Cu (space group Fm-3m), pair of substitutional Co and F atoms on the Cu sublattice, supercell of 108 sites, pair distance 2.09 Å, ideal sites 2.53 Å apart, 4 shared host neighbours by DFT-r2SCAN (remark: this method missed its lab check on indium's pairs in Cu and Ag; a lower filling of the d orbitals may be missing) => binding energy Eb (positive values indicate an attractive interaction) 0.065 eV
NiSi (space group Pnma), vacancy-assisted Ir migration, initial Ir substitution on the Si sublattice with an Si vacancy, most stable pair places Ir on a Ni site, setting b < a < c by PBEsol on r2SCAN geometries (remark: not checked against measurements; activation energies built on it missed their lab check) => migration energy along [010] 1.52 eV, upper estimate of the hopping barrier for two-dimensional migration within the (100) plane 1.69 eV, upper bound on the migration barrier for three-dimensional diffusion 1.93 eV, highest transition-state energy among the impurity hops, referenced to the ground-state impurity–vacancy complex 1.38 eV
amorphous Ga-Zn mixed oxide with a molar Ga-to-Zn ratio of 1:2, H atom (of a hydroxyl; nearest O at 0.969 and 2.12 Å; its O has Ga at 1.89 Å (which has 4 O), Zn at 2.03 Å (4 O)) at interstitial H (charge -1; as a hydroxyl; nearest metals Ga at 2.5 Å, Zn at 2.6 Å, Ga at 2.7 Å, Zn at 2.7 Å and Zn at 2.7 Å) by DFT-r2SCAN (remark: such values missed their lab check, which had only other elements; a learned potential made the glass; metals trap two of the electrons, and in HSE06 such forms are almost never as stable as charge +1) => ²H quadrupole coupling constant C_Q 0.282 MHz, η (EFG) 0.07
N on O's site near the interface of Al2O3 on Al0.25Ga0.75N(0001), 2.8 Å into the amorphous Al2O3 from interface 1, the Ga face, (0001), of Al0.25Ga0.75N against Al2O3, at a site bonded to 4 Al, Fermi level at the VBM of Al0.25Ga0.75N, against N2 molecules and O2 molecules by HISS (remark: one site in one model; includes a wider rearrangement of the stack; its depth differs with its charge; not checked against measurements) => defect formation energy in charge state +1 3.18 eV
hydroxylated (0001) slab of hexagonal La2O3 (OH coverage: 10.0 nm⁻²), surface O atom (bonded to 3 La, and to Zr of the adsorbate; 0.4 Å below the adsorbate-free surface's top heavy atom) beside the adsorbed product of the step O-Zr(C5H5)(NMe2)2* + H2O → O-Zr(C5H5)(NMe2)(OH)* + HNMe2 (earlier: ZrCp(NMe2)3 binds at O-H and loses NMe2 as HNMe2), surface coverage 0.83 nm⁻² by r2SCAN ΔSCF on r2SCAN+rVV10 geometries (remark: its lab check passed, but had no case like this; one of several forms of this termination; the surface is metastable, as it has a lower form; the substrate's O line converged slowly; the product may have lower forms; a little less sure, as it converged slowly) => O 1s BE shift from the substrate signal 0.21 eV, final-state component of the O 1s CLS (referenced to the substrate line) 0.24 eV
C at an interstitial site near the interface between (1-100)-oriented 4H-SiC and its SiO2 overlayer, 0.6 Å into amorphous SiO2 from interface 2, bonded to 1 O + 1 Si at charge +2 and to 3 Si at charge -2 by TASK (remark: one site in one model; one charge is only metastable; the same calculation in HSE06 missed its lab check) => ε(+2/+1) − E_VBM, 4H-SiC -0.62 eV
the reaction CH3OH* → CH3O* + H* on Rh(111) precovered with 1.9 (MeCp) per nm², 1.57 nm² cell by harmonic transition-state theory on RPBE//rev-vdW-DF2 => log10(kf/s⁻¹) at 200 °C 3.6, log10(kf/s⁻¹) at 300 °C 4.9, log10(kf/s⁻¹) at 400 °C 5.9, log10 of the reverse rate coefficient in s⁻¹ per surface site at 300 °C, for unit coverages of the reacting species 7.6
bare C54-TiSi2(001), C atom (bonded to 4 C) of intact adsorbed dicobalt hexacarbonyl tert-butylacetylene, coverage 0.64 per nm² by r2SCAN on r2SCAN+rVV10 geometries (remark: the thin slab distorts; the surface is metastable, as it has a lower form; partly dissociated, with a bond stretched by over 18%; a charge-transfer final state, so the main line may lie higher) => Bader charge on C in the core-hole state, including the charge of the hole -0.98 e, increase in the adsorbate's Bader electron population with the core hole (an overestimate of the charge transfer) 0.80